Calculated properties

Compound & Space group & Case & Theory & Result \\
\hline
tetragonal potassium ruthenium manganese arsenide KRuMnAs₂ & I4̄m2 & - & PBEsol & volumetric mass density 5.612 g/cm^3; mean nearest-neighbour (NN) spacing 2.607 Å; lattice parameter along the a axis 3.843 Å; cell length c 13.82 Å; average of the 4 shortest interatomic distances from the Ru site 2.417 Å \\
cubic cesium manganese hydride CsMnH₃ & Pm3̄m & - & r2SCAN & magnetic moment per atom 0.0 μB/atom \\
rutile vanadium dioxide & - & - & WC & magnetic moment per atom 0.3 μB/atom \\
LiSbSe2 & R-3m & - & PBEsol & CBM effective mass 0.17 mₑ \\
orthorhombic zirconium platinum germanide ZrPtGe₂ & Pmn2₁ & - & PET-MAD-S 1.6 (machine-learned potential) & volume 18 Å^3/atom \\
thiospinel FeCo₂S₄ & - & - & PBEsol & volume 14 Å^3/atom \\
trigonal ScAlB₂N₄ & P3m1 & - & PBEsol & theoretical min. direct gap 2.244 eV \\
trigonal Pt₂Ni₃Ge₂Si₃ & P3m1 & - & PET-OMat-S (machine-learned potential) & bulk modulus B0 113 GPa \\
monoclinic In₂Au₂O₃Te₃ & C2 & - & RPBE & DOS within ~0.2 eV of EF 0.180 states/eV per atom \\
cubic perovskite cesium magnesium fluoride & - & +3% uniaxial strain along [111] & r2SCAN & CBM effective mass 0.44 mₑ \\
rhombohedral Ti₃Nb₂C₂N₃ & R3m & - & PBE & lattice parameter along the a axis 3.070 Å; cell length c 37.88 Å; volumetric mass density 6.371 g/cm^3; mean nearest-neighbour (NN) spacing 2.166 Å; min. C–1NN distance 2.145 Å; largest C–ligand distance in the first coordination shell 2.188 Å \\
monoclinic HfSi₅Ge₅C & Cm & - & PET-OMAD-S (machine-learned potential) & modulus of rigidity (Hill average) 35.63 GPa; modulus of elasticity (Hill average) 94.16 GPa; Voigt-Reuss-Hill Poisson ratio ν_VRH 0.322; isotropic aggregate VP 5.306 km s⁻¹; polycrystalline shear wave velocity 2.721 km s⁻¹; elastic Debye temperature θD 334.5 K \\